Computed values

We ran HSE06@PBE on the (11-20) surface of GaAl2PAs2 (space group P3m1) (4.0 Å film) and found that its IP is 6.02 eV. When a 2D sheet of monoclinic PdTa2S5Se (space group #8) (2-layer stack) is calculated with PBE+D3(BJ) (remark: doubtful: the k-mesh, or the interpolation on it, may be too coarse), the density of electronic states g(E) within roughly 0.2 eV on either side of the Fermi level is 0.147 states/eV per atom. When a neutral In-on-Sc antisite defect (In_Sc) in rhombohedral ordered Sc0.5In0.5N (space group #166) (28-atom supercell, elemental reference states) is calculated with LDA (remark: doubtful: it includes the strain energy of another functional's geometry), the E_form is 4.80 eV. When the (111) Cu3Au-type MnNi3 surface (t_film = 4.1 Å) is calculated with GGA-PBE, the electron work function is 4.74 eV. We ran vdW-DF on the (110) surface of Li3As (space group Fm-3m) (10.8 Å film) and found that its electron affinity χ is 2.80 eV. We ran r²SCAN on orthorhombic IrCu5Al6 (space group #47) and found that its cell length a is 2.962 Å, its cell parameter along the b axis is 6.031 Å and its c is 8.731 Å. We ran optB88-vdW on the (100) monoclinic Co2Al5 surface (space group #12) (t_film = 12.6 Å) and found that its density of electronic states g(E) within roughly 0.2 eV on either side of the Fermi level is 0.467 states/eV per atom. When a 2D sheet of Bi3SbSe6 is calculated with PBE+D3(BJ) (remark: doubtful), the IP is 5.68 eV. When the (100) surface of Ag3PS4 (space group Pmn21) (3.8 Å film) is calculated with GGA-PBEsol, the IP is 5.30 eV. We ran LDA on a 2D sheet of monoclinic Hf2TiS6 (space group #12) (2-layer stack) and found that its calculated band gap is 0.48 eV. When a neutral Sn-site vacancy (V_Sn) in stannite Cu2HgSnS4 (32-atom supercell, elemental reference states) is calculated with MACE-MPA-0 (machine-learned potential), the E_form is 3.18 eV. We ran GGA-PBE on a Ge substitutional on Al (Ge_Al) (site 4 of 4) in triclinic InAl2Sb3 (space group #1) (1 of 8 replaced) and found that its calculated energy of the lowest unoccupied state relative to the highest occupied state is 0.000 eV. We ran GGA-PBEsol on the (100) tetragonal CuIn2PS2 surface (space group #119) (t_film = 4.0 Å) and found that its mean nearest-neighbour (NN) spacing is 2.360 Å, its film thickness (nucleus to nucleus) is 4.344 Å and its minimum distance between any two atoms is 2.264 Å. When tetragonal HfTaNbC3 (space group #107) is calculated with r²SCAN, the density of electronic states g(E) within roughly 0.4 eV on either side of the Fermi level is 0.301 states/eV per atom. We ran LAK on half-Heusler HfCoBi and found that its calculated width of the largest electronic gap close to EF is 1.279 eV and its calculated energy of the lowest unoccupied state relative to the highest occupied state is 1.279 eV. We ran PET-MAD-S 1.6 (machine-learned potential) on the (11-20) hexagonal MoSiC2 surface (space group #186) (t_film = 4.6 Å) and found that its surface formation energy is 1.96 J/m^2. We ran GGA-PBEsol on a neutral single vacancy (V_Y) in hcp Y (space group #194) (36-atom supercell, elemental reference states) and found that its E_form is 1.95 eV. When trigonal PdPt3Hg2Te6 (space group #164) is calculated with GGA-PBEsol, the density is 10.68 g/cm³, the mean nearest-neighbour (NN) spacing is 2.672 Å, the cell length a is 7.909 Å, the c is 5.337 Å, the Pt–neighbour distance averaged over the 6 closest atoms is 2.699 Å and the Pd–neighbour distance averaged over the 6 closest atoms is 2.724 Å. We ran optB88-vdW on rhombohedral TiAlGa2O6 (space group #146) (remark: doubtful: it includes the strain energy of another functional's geometry) and found that its E_form is -2.70 eV/atom. When monoclinic Co3Al4 (space group #12) is calculated with GGA-PBEsol, the minimum distance between any two atoms is 2.361 Å. When Ca3S2Se (space group P-6m2) is calculated with GGA-PBEsol, the directionally averaged hole effective mass (harmonic mean) is 0.668 mₑ, the polycrystalline shear modulus in the Voigt-Reuss-Hill approximation is 35.24 GPa, the aggregate Young's modulus Y (VRH) is 87.71 GPa, the C11 is 101.2 GPa and the C12 is 35.23 GPa. When monoclinic InGaAlP3 (space group #8) is calculated with GGA-PBE, the directionally averaged hole effective mass (harmonic mean) is 0.254 mₑ. When a slab model of the (11-20) surface of HfNbC2 (slab thickness ca. 8 Å, Miller indices {110} in the underlying cubic lattice, Ta substitution at the outermost Nb positions) is calculated with GGA-PBE, the mean nearest-neighbour (NN) spacing is 2.178 Å, the vertical height h between the lowest and highest atoms is 6.392 Å and the nearest-neighbour distance from a substitution site to the rest of the slab is 2.081 Å. We ran PBE0@PBE on the (110) surface of cubic CsO4Cl (space group F-43m) (11.4 Å film) (remark: doubtful: the cells may differ in a second way, such as a distortion that only some of them made, so their differences needn't come from the stated change) and found that its calculated smallest direct gap is 7.548 eV.